Simulation summary

We ran HSE06+D3 on Ga2Te11(NH2)2 (P1) and found that its enthalpy of formation is -0.2 eV per atom.